DFT results

crystal & space group & functional & result \\
\hline
Ag$_3$TaTe$_3$Se & No. 160 & r2SCAN's harmonic phonons & ΔE$_g$(ZPR) at fixed lattice constants with r²SCAN phonons -26 meV; electron–phonon band gap shift at 300 K from r2SCAN phonons, excluding thermal expansion -99 meV \\
AlHf$_2$TaO$_8$ & No. 3 & DFT (r2SCAN) & E$_{form}$ -3.5 eV/atom \\
Cs2NaTaTe4 & P42/nnm & hybrid DFT (HSE06) & calculated energy band gap 1.7 eV \\
LiSi6N4 & Cc & r2SCANh & volume 13 A^3/atom \\